Simulation summary

the reactant complex of the gas-phase abstraction CoCl2 + CH3 → CoCl + CH3Cl (triplet) was studied in ωB97X-D3(BJ) (remark: spin-contaminated), where its interatomic distance R(Co-Cl) for the bond cleaved during the reaction equals 2.11 angstrom, its MBO(Co–Cl) for the bond broken during the reaction equals 1.00, its r_C–Cl (bond formed during the reaction) equals 3.07 angstrom and its Mayer bond index of the C-Cl bond that the reaction creates equals 0.05. gaseous CoCl2(tmeda) (name: dichloro(tetramethylethylenediamine)cobalt) was studied in ωB97X-D3(BJ), where its distance from the cobalt centre to a ligand chlorine atom equals 2.213 angstrom, its distance from the cobalt centre to a ligand nitrogen atom equals 2.130 angstrom, its Cl–Co–Cl valence angle equals 131 degrees, its smallest ∠(Cl–Co–N) equals 107 degrees, its maximum Cl-Co-N angle equals 108 degrees and its N–Co–N valence angle equals 87 degrees. Within ωB97X-D3(BJ), gaseous CoCl(CO)3⁻ (doublet, anion of: tricarbonylchlorocobalt) is found to have a distance between Co and Cl of 2.292 angstrom, a length of the shortest bond between central Co and ligand C of 1.796 angstrom, a maximum centre-to-ligand Co–C distance of 1.817 angstrom, a smallest angle subtended at cobalt by two bonded carbon atoms of 100 degrees, a max. bond angle C-Co-C of 118 degrees and a smallest ∠(C–Co–Cl) of 112 degrees. Within ωB97X-D3(BJ), the reactant complex of the gas-phase ligand exchange Co(tmeda)Cl2 + AlH3 → CoH(tmeda)Cl + AlH2Cl (quartet; tmeda: tetramethylethylenediamine) is found to have an interatomic distance R(Co-Cl) for the bond cleaved during the reaction of 2.29 angstrom, a MBO(Co–Cl) for the bond broken during the reaction of 0.65, an interatomic distance R(Al-H) for the bond cleaved during the reaction of 1.62 angstrom, a MBO(Al–H) for the bond broken during the reaction of 0.84, a r_Co–H (bond formed during the reaction) of 3.63 angstrom and a Mayer bond index of the Co-H bond that the reaction creates of 0.00. Within ωB97X-D3(BJ), gaseous CoClBr2⁺ (quartet, rearranged, cation of: dibromochlorocobalt) is found to have a distance between Co and Cl of 2.064 angstrom and a d_min(Co–Br) of 2.548 angstrom.